Computed values

formula & space group & system & expt. & functional & remark & result \\
\hline
Ru2Co2Pt3Ge2Si2 & P3m1 & - & - & MS2 & - & total magnetic moment per atom 0.25 μB/atom \\
ordered In0.75Ga0.25Se & P1 & - & - & PBE+D3(BJ) & - & electron effective mass m* 0.18 m_0 \\
ordered Sn0.2Ge0.8Se0.2Te0.8 & Cm & neutral antisite Sn on the Ge sublattice (site 2 of 4), 30-atom cell & - & hybrid DFT (HSE06) & - & calculated largest spacing between adjacent energy levels near the Fermi level 0.794 eV; calculated HOMO-LUMO gap 0.794 eV \\
Hf2ZrSnO8 (hafnium zirconium tin oxide) & I-42m & - & - & DFT (PBEsol) & - & heat of formation -3.12 eV atom⁻¹ \\
Ti3Nb2C2N3 & Imm2 & - & - & DFT (PBE) & doubtful: it includes the strain energy of another functional's geometry & heat of formation -1.20 eV atom⁻¹ \\
FeB-type YPt & Pnma & - & - & DFT (PBEsol) & - & density of states N(E) averaged over approximately EF ± 0.2 eV 0.578 states/eV per atom \\
MnP-type ZrTe & - & (001) facet, 7.0 Å film & - & DFT (PBEsol) & - & density of states N(E) averaged over approximately EF ± 0.2 eV 0.852 states/eV per atom \\
ordered W0.5Mo0.5O3 & Pm & 2D sheet, 2 layers & - & DFT-LDA & doubtful & electron affinity χ 7.25 eV \\
Ca2OsH6 (calcium osmium hydride) & Fm-3m & (111) facet, 4.1 Å film & - & DFT (PBEsol) & - & extent of the slab's atomic coordinates along the surface normal 2.054 Å; smallest interatomic separation 1.722 Å \\
ordered Na0.5Li1.5S & Fd-3m & neutral O at an interstitial site, 24-atom cell & - & DFT-LDA & - & calculated largest spacing between adjacent energy levels near the Fermi level 2.857 eV; calculated HOMO-LUMO gap 0.000 eV \\
SnGeSe4 & P-3m1 & Ga substituting for Sn, 1 in 4 & - & rev-vdW-DF2 & - & ΔE_sub 0.27 eV \\
ordered Ta0.5Nb0.5 & Cmmm & (010) facet, 13.9 Å film & - & DFT (PBEsol) & - & density of states N(E) averaged over approximately EF ± 0.2 eV 1.349 states/eV per atom \\
YAl3F12 (yttrium aluminum fluoride) & Im-3m & - & - & DFT (r2SCAN) & - & theoretical density 2.992 g/cm3; mean distance to the closest neighbouring atom 1.808 Å; unit-cell edge length a 7.615 Å; average distance d_avg from Y to the 6 nearest atoms 2.096 Å; average distance d_avg from Al to the 6 nearest atoms 1.840 Å \\
TaNbAsP & Imm2 & (010) surface, 10.2 Å film & - & DFT (PBEsol) & - & surface energy 2.79 J m-2 \\
bcc Nb & - & (110) facet, 9.3 Å film & - & DFT (PBEsol) & - & density of states N(E) averaged over approximately EF ± 0.2 eV 1.334 states/eV per atom \\
SrAlGe (strontium aluminum germanide) & P-6m2 & - & - & DFT (PBEsol) & - & density of states N(E) averaged over approximately EF ± 0.2 eV 0.408 states/eV per atom; average Fermi velocity 5.994 10⁵ m/s \\
NbMo3S3Se2Te3 & Pm & - & - & PBE+D3(BJ) & - & formation energy referenced to the Pm phases of Mo4S3Se2Te3 and Nb4S3Se2Te3 15.15 meV atom⁻¹ \\
BaSrTi2O6 & I4mm & - & Ba0.5Sr0.5TiO3 (alloy, Pm-3m): optical gap 3.2 eV (film, spin-coated at 8000 rpm on Si(100), annealed 850 C, reflectance Tauc plot) & hybrid DFT (HSE06) & - & calculated largest spacing between adjacent energy levels near the Fermi level 3.272 eV; calculated HOMO-LUMO gap 3.272 eV \\
Cd2PI & R3m & (11-20) facet, 6.5 Å film & - & DFT (PBE) & doubtful: it includes the strain energy of another functional's geometry & surface energy 0.21 J m-2 \\
Na2CaOF2 & P4/mmm & neutral vacant Na site, 24-atom cell & - & DFT (PBE) & - & maximum local spin moment 0.264 Bohr magnetons \\
InSb (indium antimonide) & - & (110)-oriented film, about 9 Å thick & - & DFT (PBEsol) & - & electron affinity χ 3.93 eV \\
stishovite (SiO2) & P4_2/mnm & B incorporated on the Si sublattice, 1 in 8 & - & MACE-MPA-0 (machine-learned potential) & - & ΔE_sub 4.21 eV \\
Hf2TiZrO8 & P-42m & - & - & MACE-MPA-0 (machine-learned potential) & - & volume per atom 11.0 Å³/atom \\
Mg5ZnO6 (magnesium zinc oxide) & Cmmm & (010) facet, 19.0 Å film & - & DFT (PBEsol) & - & electron affinity χ 1.91 eV \\